DFT results

When RbInBr2 (space group Amm2) is calculated with Pollmann-Büttner model on r2SCAN+rVV10, with the ions' screening, the binding energy of the direct exciton with the ions' screening is 0.0800 eV and the radius of the direct exciton with the ions' screening is 10.0 Å.

We ran DFT (r2SCAN) on orthorhombic AlZnAsSe (space group Pmm2) and found that its density is 4.48 g/cm³, its energy above competing phases is 40 meV/atom and its cohesive energy is 3.31 eV/atom.